Computed values

P_Si with additional H near the SiO2/Si(001) interface of model 3 (in the silicon, 3.4 Å away from interface 1) was studied in HISS (remark: one site in one model; not checked against measurements), where its passivation reaction energy referenced to molecular H2 (E_F at Si mid-gap, negative = exothermic) equals 0.60 eV.
an O vacancy with added H near the interface of orthorhombic Hf0.5Zr0.5O2(100) on amorphous SiO2 (1.8 Å into the orthorhombic Hf0.5Zr0.5O2 from interface 1) was studied in HISS (remark: one site in one model; the defect moves or rebonds away from this site; the passivant doesn't stay bonded at the defect; a nearby site is lower; a lower state of another sort isn't counted; includes a wider rearrangement of the stack; its depth differs with its charge; not checked against measurements), where its passivation energy referenced to molecular H2, negative when exothermic, with E_F at mid-gap of orthorhombic Hf0.5Zr0.5O2 equals 0.24 eV.
Within DFT (r2SCAN), an O vacancy with added H near the Al2O3/Ga-terminated GaAs(001) interface (0.1 Å into the amorphous Al2O3 from interface 1, the upper cation-terminated (001) face of GaAs against Al2O3) (remark: one site in one model; includes a wider rearrangement of the stack; a lower structure may be missing; its depth differs with its charge; not checked against measurements) is found to have an energy of reaction for passivation, with the atomic chemical potential fixed by H2 molecules and E_F at the centre of the GaAs band gap (negative if energy is released) of 0.27 eV.
an N vacancy with added 2 H near the interface of Al2O3 on GaN(0001) (6.2 Å into the GaN from interface 2, the N face, (000-1), of GaN against Al2O3) was studied in DFT (r2SCAN) (remark: one site in one model; not checked against measurements), where its energy of reaction for passivation, with the atomic chemical potential fixed by H2 molecules and E_F at the centre of the GaN band gap (negative if energy is released) equals 0.23 eV.
Si on Ga's site with added H near the interface of Si3N4 on the polar faces of Al0.25Ga0.75N (3.2 Å deep in Al0.25Ga0.75N, measured from interface 1, its cation face (0001) adjoining Si3N4) was studied in hybrid DFT (HSE06) (remark: one site in one model; the passivant doesn't stay bonded at the defect; not checked against measurements), where its energy of reaction for passivation, with the atomic chemical potential fixed by H2 molecules and E_F at the centre of the Al0.25Ga0.75N band gap (negative if energy is released) equals 0.68 eV.
Within hybrid DFT (HSE06), the V_O + 2H defect close to the HfO2/Si(001) interface (1.1 Å inside the amorphous HfO2 layer from interface 1, the top (001) Si face) (remark: one site in one model; not checked against measurements) is found to have a passivation reaction energy referenced to molecular H2 (E_F at Si mid-gap, negative = exothermic) of -0.90 eV.
a regular Ge-Ge bond with added 2 H near the interface of GeO2 on Ge(001) (1.1 Å into the Ge from interface 1) was studied in hybrid DFT (HSE06) (remark: one site in one model; not checked against measurements), where its passivation reaction energy referenced to molecular H2 (E_F at Ge mid-gap, negative = exothermic) equals 0.49 eV.
Within HISS, S on N's site with added H near the interface of SiO2 on the polar faces of GaN (Ga-face GaN(0001)/SiO2, interface no. 1, 3.9 Å on the GaN side) (remark: one site in one model; not checked against measurements) is found to have an energy of reaction for passivation, with the atomic chemical potential fixed by H2 molecules and E_F at the centre of the GaN band gap (negative if energy is released) of 1.04 eV.